Calculated properties

At the r²SCAN level, C4 Nb3 O1 Zr2 [R-3m, rhombohedral] shows a formation energy of -1.2 eV per atom.
At the r2SCAN+rVV10 with the gap of HSE06, with independent particles level, B5 C2 [C2/c, monoclinic] shows a highest principal long-wave refractive index of 2.61 and an energy of the single oscillator that stands for its dispersion of 8.0 eV.
According to r²SCAN, Bi1 Ni1 O21 Pb6 Si6 Tl1 [R32, rhombohedral] (remark: the magnetic order is undecided) has a net magnetic moment of 0.0 μB per atom.
According to r²SCAN, K1 Pt2 Zn2 [I4/mmm, tetragonal] has a shear modulus of 27 GPa and a Young's modulus of 73 GPa.
According to r²SCAN, HfNbC2 [P63/mmc] has a net magnetic moment of 0.0 μB per atom.
At the r²SCAN level, rhombohedral KIO<sub>3</sub> shows a calculated band gap of 2.9 eV. In the lab, KIO3 (P1) shows an optical gap of 4.02 eV (single crystal, 298 K, optical absorption edge).
At the r2SCAN+U level, orthoferrite YFeO<sub>3</sub> shows a calculated band gap of 2.7 eV. Experimentally, it has a band gap of 2.58 eV (indirect, n-type).
According to r2SCAN+D4, Ga2 Se1 Te1 [P6<sub>3</sub>mc, hexagonal] has a net magnetic moment of 0.0 μB per atom.
At the r²SCAN level, the L12 Cu<sub>3</sub>Al (221) surface [Pm-3m, cubic] shows a surface energy of 1.7 J/m².
At the G0W0@r2SCAN, with spin-orbit coupling where it matters, averaged at 300 K, over all directions level, As1 Nb1 O10 W1 Zr1 [P4<sub>2</sub>, tetragonal] (start: r²SCAN, carriers: holes) shows a mean hole mass by G0W0 of 0.66 mₑ.
At the r²SCAN level, C1 N2 Zn1 [I-4m2, tetragonal] shows an electronic permittivity by r2SCAN of 3.50.
According to r2SCAN+rVV10, S8 Te6 W7 [P-6, hexagonal] has a volume of 23 Å³ per atom.
According to r²SCAN, 4H-InN [P63mc] has a formation energy of -0.1 eV per atom. When InN (wurtzite, P63mc) is measured, the formation enthalpy is -17.6 kJ/mol, or -0.0912 eV/atom (298 K).
According to r²SCAN, CsGa2F6 [Fd-3m] has a formation energy of -2.7 eV per atom.
According to r2SCAN+rVV10, Al3 Cd1 Li1 P4 [P-4m2, tetragonal] has a shear modulus of 49 GPa and a Young's modulus of 123 GPa.
At the r²SCAN level, Ba4 Ru1 Si1 [P4/nmm, tetragonal] shows a largest atomic moment of 0.06 μB, a magnetisation of 0.00 T, a size of the spin polarisation at Fermi level of 0.00 % and a lead of parallel spins over the best other order of -12 meV per magnetic atom.
According to HSE06, Ba2TaVO6 [I4/mmm] (temperature: 300, grain: 50) has a share of the heat-carrying phonons' scattering that is by four-phonon collisions at 300 K by the Boltzmann equation in HSE06 of 4.8 %, a free path beyond which half of the heat is carried at 300 K by the Boltzmann equation in HSE06 of 35.2 nm and a share of the lattice thermal conductivity in HSE06 at 300 K that is left in grains of 50 nm of 59 %.
According to r²SCAN, B2 Nb1 V1 [Amm2, orthorhombic] has a phonon-limited resistivity at 300 K along the best direction in r2SCAN of 10.62 μΩ cm, a ratio of the highest to the lowest resistivity by direction in r2SCAN of 1.51, a phonon-limited resistivity at 77 K by Ziman's formula of 0.62 μΩ cm, a rise of the phonon-limited resistivity with temperature at 300 K in r2SCAN of 0.466 % per K, a Drude lifetime of the electrons at 300 K in r2SCAN of 23.2 fs and a plasma energy in r2SCAN of 4.16 eV.
At the rev-vdW-DF2 level, TlBiO2 [Pm] shows a net magnetic moment of 0.0 μB per atom.
At the Boltzmann equation in the hybrid HSE06 level, O6 Pt1 Sn2 [P4<sub>2</sub>/mnm, tetragonal] (temperature: 300) shows a mean lattice thermal conductivity at 300 K by the Boltzmann equation in HSE06 of 41.27 W/(m K), a lattice thermal conductivity in its worst direction at 300 K by the Boltzmann equation in HSE06 of 34.81 W/(m K), a ratio of the best direction's lattice thermal conductivity to the worst's at 300 K by the Boltzmann equation in HSE06 of 1.56, a mean width of the phonons, as a share of their frequency, at 300 K by the Boltzmann equation in HSE06 of 0.54 % and a share of the lattice thermal conductivity that is tunnelling between modes at 300 K by the Boltzmann equation in HSE06 of 0.79 %.
At the r2SCAN+U level, Ca2MnO4 [I41/acd] shows a lowest optical vibration at Γ of 73 cm⁻¹.
At the r²SCAN level, the Cu2 S2 Se2 Si1 Zn1 (30-1) surface [C2, monoclinic] shows a surface energy of 0.5 J/m².
According to GGA-PBEsol, the Os3 Sc1 Ti2 (103) surface [P4/mmm, tetragonal] has a work function of 4.6 eV.
According to r2SCAN, of the electrons alone, at long wavelengths, Ho1 Li1 Mg1 N4 W1 [P2<sub>1</sub>/c, monoclinic] has a birefringence of 0.164 and a refractive index of 2.274.